HSE12s predicts that tetragonal Ca$_{2}$Pt$_{4}$GaSi$_{3}$ (calcium platinum gallium silicide) (P$\bar{4}$m2, #115) has an electronic density of states near the Fermi level (within about 0.4 eV) of 0.411 states/eV per atom.
DFT-PBEsol predicts that a zinc dopant on a manganese site (site 2 of 3) in monoclinic Mn$_{4}$CrO$_{8}$ (manganese chromium oxide) (C2/m, #12) (1/8 substitution) (remark: not the ground state) has an electronic density of states near the Fermi level (within about 0.4 eV) of 0.389 states/eV per atom, a DOS spin polarization near E$_{F}$ of -4.40 %, a net spin magnetization integrated over the cell of 29.32 μ_B and a maximum atom-resolved spin moment of 3.702 μ_B.
optB86b-vdW gives K2LaRuO6 (Fm-3m) an electronic density of states near the Fermi level (within about 0.4 eV) of 0.492 states/eV per atom.
DFT-r2SCAN gives a germanium dopant on an aluminum site in cubic intermetallic Zn$_{7}$Al (Fm$\bar{3}$m, #225) (1/4 substitution) an electronic density of states near the Fermi level (within about 0.4 eV) of 0.294 states/eV per atom.
DFT-PBEsol predicts that tetragonal intermetallic Ni$_{5}$GaBi (P4/mmm, #123) has an electronic density of states near the Fermi level (within about 0.4 eV) of 0.750 states/eV per atom.
DFT-PBEsol predicts that monoclinic intermetallic Ti$_{3}$TaAl$_{4}$ (C2/m, #12) has an electronic density of states near the Fermi level (within about 0.4 eV) of 0.761 states/eV per atom.
DFT-HSE06 gives Sc2BiS (C2/m) an electronic density of states near the Fermi level (within about 0.4 eV) of 0.390 states/eV per atom.
DFT-r2SCAN predicts that a silver dopant on a magnesium site (next to 2 Al, 2 In and 8 Mg) in tetragonal intermetallic Mg$_{6}$InAl (P4/mmm, #123) (doped with 8.33% silver) has an electronic density of states near the Fermi level (within about 0.4 eV) of 0.403 states/eV per atom.
HSE12s predicts that a lead dopant on a silicon site (site 1 of 8) in rhombohedral CGeSi$_{8}$ (R3m, #160) (1/32 substitution) has an electronic density of states near the Fermi level (within about 0.4 eV) of 0.057 states/eV per atom.
DFT-PBEsol gives a neutral vacancy on the calcium sublattice (8-fold site) in triclinic intermetallic Ca$_{3}$IrSn$_{3}$ (P$\bar{1}$, #2) (supercell size: 28 atoms) an electronic density of states near the Fermi level (within about 0.4 eV) of 0.505 states/eV per atom.
DFT-r2SCAN predicts that Li3ZnSc8Ni4 (I4/mmm) has an electronic density of states near the Fermi level (within about 0.4 eV) of 0.736 states/eV per atom and a ΔH$_{mix}$ relative to LiSc$_{2}$Ni (P4/mmm) and ZnSc$_{2}$Ni (P4/mmm) of 4.212 meV/atom.
DFT-PBEsol gives Ga substituting for Si in Ti3C2Si (P63/mmc) (1 in 8) an electronic density of states near the Fermi level (within about 0.4 eV) of 0.293 states/eV per atom.
DFT-PBEsol gives a (0001) slab of rhombohedral Co$_{2}$Se$_{3}$ (cobalt selenide) (R$\bar{3}$c, #167) (film thickness 7.7 Å) an electronic density of states near the Fermi level (within about 0.4 eV) of 0.632 states/eV per atom.
r2SCAN+rVV10 gives Pt substituting for Ni in Co4NiSi5 (P4/m) (1 in 4) (remark: doubtful: the cells may differ in a second way, such as a distortion that only some of them made, so their differences needn't come from the stated change) an electronic density of states near the Fermi level (within about 0.4 eV) of 0.387 states/eV per atom, a DOS spin polarization near E$_{F}$ of -26.93 %, a net spin magnetization integrated over the cell of 10 μ_B and a maximum atom-resolved spin moment of 1.055 μ_B.
optPBE-vdW gives orthorhombic Ti$_{2}$B$_{3}$ (titanium boride) (Cmcm, #63) an electronic density of states near the Fermi level (within about 0.4 eV) of 0.359 states/eV per atom.
DFT-PBEsol predicts that a neutral Se interstitial in NaTi5Se8 (C2/m) (28-atom cell) has an electronic density of states near the Fermi level (within about 0.4 eV) of 0.614 states/eV per atom.
DFT (LDA) predicts that a scandium dopant on a titanium site in orthorhombic intermetallic TiTaAl$_{4}$ (Cmcm, #63) (1/6 substitution) has an electronic density of states near the Fermi level (within about 0.4 eV) of 0.431 states/eV per atom.
DFT-PBEsol gives tetragonal intermetallic V$_{2}$TiGa$_{2}$ (P4/mbm, #127) an electronic density of states near the Fermi level (within about 0.4 eV) of 0.844 states/eV per atom and a maximum zone-centre phonon frequency ω$_{max}$ of the modelled cell of 351.8 cm⁻¹.
r2SCAN+rVV10 predicts that a nickel dopant on an iridium site (next to 2 In and 10 Ir) in tetragonal intermetallic Ir$_{8}$In (I4/mmm, #139) (1/24 substitution) has an electronic density of states near the Fermi level (within about 0.4 eV) of 1.094 states/eV per atom.
DFT-HSE06 predicts that a zinc dopant on a gallium site in rhombohedral intermetallic Co$_{3}$GaAl$_{3}$ (R$\bar{3}$m, #166) (1/4 substitution) has an electronic density of states near the Fermi level (within about 0.4 eV) of 0.270 states/eV per atom, a DOS spin polarization near E$_{F}$ of 21.75 %, a net spin magnetization integrated over the cell of 4.978 μ_B and a maximum atom-resolved spin moment of 0.641 μ_B.
MS0 gives CaZn3Ga (I4mm) an electronic density of states near the Fermi level (within about 0.4 eV) of 0.378 states/eV per atom.
DFT-HSE06 gives MgScCuZn (F-43m) an electronic density of states near the Fermi level (within about 0.4 eV) of 0.407 states/eV per atom.
r2SCAN+SOC gives Ni substituting for Pt in PtCu3 (Pm-3m) (1 in 8) an electronic density of states near the Fermi level (within about 0.4 eV) of 0.519 states/eV per atom.
r2SCAN+rVV10 predicts that Al substituting for Zn (site 4 of 4) in Ir3Zn7 (P-1) (1 in 21) has an electronic density of states near the Fermi level (within about 0.4 eV) of 0.305 states/eV per atom.